DFT results

[rev-vdW-DF2] CH3C(CH2)NC(CH3)NC(CH2)CH2 adsorbed on Cu(111) (remark: this method missed its lab check): energy of formation from CH4(g), NH3(g) and H2(g) = 8.62 eV
[DD-PBE0] interstitial F in amorphous Ga2O3, at a site where it rests at charge -1 as a fluoride ion, with F bonded to Ga at 1.92 Å, Ga at 2.12 Å, Fermi level at the conduction band minimum, against ½F2 (remark: a learned potential made the glass; not checked against measurements; one site in one model): E_f (q = -1) = -4.32 eV
[RPBE//rev-vdW-DF2] AlCl3I on the Al/Sc-terminated (111) surface of Al3Sc (remark: the same calculation in rev-vdW-DF2 missed its lab check): formation energy w.r.t. Al(s) + HCl(g) + HI(g) + H2(g) = -4.73 eV
[RPBE//rev-vdW-DF2] Al(CH3CH(CH2)CH3)(CH3) adsorbed on Al-terminated Al3Ti(110) (remark: the same calculation in rev-vdW-DF2 missed its lab check; some starts fell apart, so it may be short-lived): energy of formation from Al(s), CH4(g) and H2(g) = 3.61 eV
[r2SCAN meta-GGA] interstitial F in non-crystalline In-Ga oxide of metal ratio In:Ga = 2:1, at a site where it rests at charge -1 as a fluoride ion, with F bonded to Ga at 2.19 Å, In at 2.25 Å, In at 2.32 Å, Fermi level at the conduction band minimum, against ½F2 (remark: a learned potential made the glass; not checked against measurements; one site in one model): E_f (q = -1) = -2.81 eV
[rev-vdW-DF2] SiN on the Al/Ni-terminated (110) surface of NiAl (remark: this method missed its lab check): energy of formation from NH3(g), SiH4(g) and H2(g) = 0.05 eV
[rev-vdW-DF2] RhO(CH2CHCHCH2)_ads on rhodium (211) (remark: this method missed its lab check): formation energy w.r.t. Rh(s) + CH4(g) + H2O(g) + H2(g) = 2.68 eV
[RPBE//rev-vdW-DF2] atomic O on C6H6-precovered Mo(110) (1.7 C6H6/nm²), 1.75 nm² cell (remark: the same calculation in rev-vdW-DF2 missed its lab check on clean surfaces): formation energy ΔEf with respect to gaseous H2O and H2 = -1.42 eV
[optB88-vdW//rev-vdW-DF2] CH2CHCH2O_ads on cobalt (0001) (remark: the same calculation in rev-vdW-DF2 missed its lab check): energy of formation from CH4(g), H2O(g) and H2(g) = 2.37 eV
[rev-vdW-DF2] Rh(CH2CHCH2)2(CH2CCH2) on Si-terminated RhSi(011) in the MnP structure, indexed with b < a < c (remark: this method missed its lab check): energy of formation from Rh(s), CH4(g) and H2(g) = 8.21 eV
[r²SCAN+rVV10//rev-vdW-DF2] SiCl2CH3/NiSi2(111) (Si-terminated) (remark: the same calculation in rev-vdW-DF2 missed its lab check): formation energy relative to CH4(g), SiH4(g), HCl(g) and H2(g) = -2.53 eV
[RPBE//rev-vdW-DF2] NH adsorbed on Ru(10-11) (remark: the same calculation in rev-vdW-DF2 missed its lab check): formation energy ΔEf with respect to gaseous NH3 and H2 = -0.41 eV
[HSE06 hybrid DFT] interstitial F in non-crystalline In-Ga oxide of metal ratio In:Ga = 1:1, at a site where it rests at charge -1 as a fluoride ion, with F bonded to In at 2.16 Å, In at 2.28 Å, Fermi level at the conduction band minimum, against ½F2 (remark: a learned potential made the glass; not checked against measurements; one site in one model): E_f (q = -1) = -3.24 eV
[HSE06 hybrid DFT] interstitial O in non-crystalline Ga-Zn oxide of metal ratio Ga:Zn = 5:1, at a site where it rests at charge 0 as a peroxide ion, with O bonded to Ga at 1.87 Å, and O bonded to Ga at 1.87 Å, Ga at 2.11 Å, Fermi level at the conduction band minimum, against ½O2 (remark: a learned potential made the glass; not checked against measurements, and a related check on crystals missed; one site in one model; includes a lasting rearrangement of the glass): E_f (q = -2) = -2.43 eV
[DD-PBE0] single F-for-O substitution in an amorphous InGaZnO4 model obtained by cooling at 3 K ps⁻¹, at an O site originally bonded to Ga at 1.82 Å, Zn at 1.91 Å, In at 2.07 Å, Fermi level at the conduction band minimum, against ½F2 and ½O2 (remark: a learned potential made the glass; not checked against measurements; one site in one model; the ion has left its site, so it's more like an interstitial near a neutral vacancy; includes a lasting rearrangement of the glass): E_f (q = -1) = 0.38 eV
[rev-vdW-DF2] SiN(CH3)2 on the Ni/Si-terminated (111) surface of NiSi (remark: this method missed its lab check): formation energy relative to CH4(g), NH3(g), SiH4(g) and H2(g) = 0.28 eV